First-principles data

GFN1-xTB (tight binding) predicts that Si5Ge11 (space group No. 156) has a volume per atom of 23.6 Å³ per atom.
GGA-PBE gives HfZr2O6 (space group C2) (+2.4% uniaxial strain along [100]) a volume per atom of 25.5 Å³ per atom.
GGA-PBE gives CSiO4 (space group No. 166) a volume per atom of 13.6 Å³ per atom.
GGA-PBEsol gives InGaN2 (space group P-4m2) (+3% uniaxial strain along [110]) a volume per atom of 13.4 Å³ per atom.
PBE+D3(BJ) predicts that PVSe4 (space group No. 187) has a volume per atom of 19.9 Å³ per atom.
LDA predicts that NbFeSb (space group F-43m) has a volume per atom of 16.7 Å³ per atom.
Tersoff (force field) predicts that SiGe (space group No. 38) (ε_biax = +2.4% in the (100) plane) has a volume per atom of 22.0 Å³ per atom.
r²SCAN gives HfSiC2 (space group P3m1) a volume per atom of 13.1 Å³ per atom.